When ZnO:Ca (16.7 cat%), layered hexagonal structure with the layers fixed flat (zero pressure, one Zn40Ca8O48 SQS) is calculated with r2SCAN+rVV10 (remark: not checked against measurements), the energy referenced to the wurtzite polymorph is 81.6 meV per formula unit. When the point defect K_Ca in fluorite CaF2 is calculated with HSE06 hybrid DFT (remark: a further charge may be stable; not checked against measurements), the maximum stable charge state, q_max is 1 e and the lowest thermodynamically stable charge state is -1 e. We ran a collision-limit estimate on CCSD(T)//PBE0-D3(BJ) on the gas-phase reaction TaF5(NH3) → TaF5 + NH3 (remark: not checked against measurements) and found that its log10 k∞ (s⁻¹), upper bound, 200 °C is 2.4, its log10 k∞ (s⁻¹), upper bound, 300 °C is 4.9 and its log10 k∞ (s⁻¹), upper bound, 400 °C is 6.6. When a surface Hf atom (bonded to 4 O, 2 F and H; 1.1 Å below the adsorbate-free surface's top heavy atom) beside intact adsorbed Si2H6 on fluorinated (001) surface of monoclinic HfO2 with a bridging F coverage of 7.6 nm⁻² (adsorption density 0.95 nm⁻²) is calculated with r2SCAN on r2SCAN+rVV10 geometries (remark: one of several forms of this termination; the surface is metastable, as it has a lower form), the Bader charge on Hf in the ground state is 2.63 e and the Hf Bader charge (core-hole state, incl. hole charge) is 2.79 e. We ran r2SCAN meta-GGA on an extra Rh atom in amorphous Al3O3N (charge -1, mean over cells' lowest sites) (remark: a learned potential made the glass) and found that its atoms-in-molecules (AIM) charge on Rh is -0.90 e and its total magnetic moment is 0.0 Bohr magnetons. When an F atom (in F5Mo; bonded to Mo, and to In of the surface) of reacted MoF6 (split into F5MoO (with O from the slab, on In) and F (on In)) on surface-hydroxylated bixbyite-structured In2O3(111) bearing 3.4 bridge-bonded OH per nm² (adsorption density 0.56 nm⁻²) is calculated with PBEsol ΔSCF on r2SCAN+rVV10 geometries (remark: not checked against measurements; other products may be lower), the F 1s core-level shift (CLS) from the line of F bound to Mo in gas-phase MoF6 is -3.95 eV. We ran HSE06 hybrid DFT on W substituting for Ga, with F added, near the a-HfO2/a-InGaZnO4 interface (distance from interface 1 into the amorphous InGaZnO4: 1.4 Å) (remark: one site in one model) and found that its net magnetic moment (spin only) in charge state +1 is 1 Bohr magnetons and its Hirshfeld spin on the main spin-bearing atom, W, q = +1 is 0.76 Bohr magnetons. When an O atom (neighbours Ga at 1.81 Å (which has 4 O), Zn at 2.01 Å (4 O), In at 2.08 Å (5 O)) in low-density amorphous InGaZnO4 (5.24 g/cm³) (pristine structure from quench run 8, 1 eV line broadening, absolute energy scale set by the measured peak of ZnO) is calculated with LAK with a full core hole on r2SCAN geometries (remark: not checked against measurements; a learned potential made the glass), the σ_peak (O K-edge absorption, 1st of 3 peaks) is 1.07 Mb, the oxygen K-edge photoabsorption cross section at peak 2 of 3 is 0.67 Mb and the O K-edge NEXAFS cross section at the 3rd of 3 maxima is 0.50 Mb. We ran GGA-PBEsol on Pca2_1 Hf0.5Zr0.5O2:(Gd,Si) with 6.25% Gd and 3.12% Si on the cation sublattice and 1.56% charge-compensating V_O on the O sublattice (zero pressure, one Zr15Hf14Gd2SiO63 SQS) (remark: not checked against measurements) and found that its arithmetic mean of the Voigt and Reuss bulk moduli is 195 GPa and its Hill shear modulus, GH is 88 GPa. We ran RPBE on rescaled r2SCAN geometries on cleavage along the (100) plane of Al3V (space group I4/mmm, tetragonal) (D0₂₂ structure, cleaved between planes 1.87 Å apart, both faces terminated by V and Al) (remark: not checked against measurements; may be of another magnetic state) and found that its relaxed W_sep (1×1 cell, total for the two surfaces) is 3.52 J/m², its ideal work of separation W_sep to create two unrelaxed surfaces is 3.62 J/m² and its maximum traction under rigid separation (estimated at the r2SCAN peak-traction opening) is 25.2 GPa. We ran ωB97X-D3(BJ) on the transition state of the gas-phase protolysis Nb(OH)3Cl2 + H2O → Nb(OH)4Cl + HCl (singlet path, step 1 of 2) and found that its absolute frequency of the imaginary mode is 116 cm^-1 and its Hirshfeld fragment charge (first reactant) is -0.10 e. We ran rev-vdW-DF2 on solid Dy(C11H24N3)(C5H5)2 (C11H24N3 has SMILES CC(C)[N-]C(=NC(C)(C)C)NC(C)C) (molecular crystal, orthorhombic, Pbca, Z = 8) and found that its density is 1.547 g/cm³, its smallest lattice constant is 10.908 angstrom, its second-shortest cell length is 14.894 angstrom and its length of the longest crystallographic axis is 25.959 angstrom.